First-principles data

Compound, Space group, System, Functional, Remark, Quadrupole coupling eQVzz/h of ²⁷Al [MHz], Net spin on the atom (in its Voronoi cell) [electrons]
sapphire (Al2O3), -, "In(Al) center, charge -1, spin 1/2, about C3 symmetry, nucleus: Al with 6 O at 1.85 to 1.99 Å, 4.84 Å from the atom with the most spin, mean of 3 alike", r2SCAN on HSE06 geometries, this charge is never the stable one, 2.27, 0.002
wurtzite AlN, P63mc, "As on Al's site, charge -1, spin 1/2, about Cs symmetry, nucleus: Al with 4 N at 1.89 to 1.90 Å, 2.81 Å from the atom with the most spin, mean of 2 alike", DD-PBE0 on HSE06 geometries, this charge is never the stable one, -1.68, 0.040